At the EAM (force field) level, TiW₄ intermetallic (C2/m) (remark: without LO-TO splitting) shows a highest zone-center phonon of 296 cm⁻¹.
According to GGA-PBEsol, BaHfTe₃ (barium hafnium telluride) (Pnma) (remark: without LO-TO splitting) has a highest zone-center phonon of 173 cm⁻¹.
At the GGA-PBEsol level, ordered HfSi₀.₅Sn₀.₅ (P2₁/m) (remark: without LO-TO splitting) shows a highest zone-center phonon of 398 cm⁻¹.
According to PBE+D3(BJ), LiBiCl2Br2 (Cmmm) (remark: without LO-TO splitting) has a highest zone-center phonon of 263 cm⁻¹.
At the EAM (force field) level, CoPd2Ni (Pmmm) (remark: without LO-TO splitting) shows a highest zone-center phonon of 257 cm⁻¹.
According to MACE-MPA-0 (machine-learned potential), La₂PtAuAl₆ intermetallic (Cm) (remark: without LO-TO splitting) has a highest zone-center phonon of 334 cm⁻¹.
According to PET-OMAD-S+D3(BJ) (machine-learned potential), Sc3Ga2N5 (C2/m) (remark: without LO-TO splitting) has a highest zone-center phonon of 682 cm⁻¹.
According to GGA-PBEsol, FeSeS (Pmn2₁) (remark: without LO-TO splitting) has a highest zone-center phonon of 412 cm⁻¹.
At the PET-MAD-S 1.6 (machine-learned potential) level, W₃GeSi₅ (Cm) (remark: without LO-TO splitting) shows a highest zone-center phonon of 430 cm⁻¹.
According to PET-MAD-S 1.6 (machine-learned potential), CaCdF₄ (calcium cadmium fluoride) (Pmmn) (remark: without LO-TO splitting) has a highest zone-center phonon of 396 cm⁻¹.
At the PET-OMat-S (machine-learned potential) level, TiNbRu4Al2 (R-3m) (remark: without LO-TO splitting) shows a highest zone-center phonon of 306 cm⁻¹.
At the MACE-MPA-0+D3(BJ) (machine-learned potential) level, In₃Ga₂P₂As₃ (R3m) (remark: without LO-TO splitting) shows a highest zone-center phonon of 351 cm⁻¹.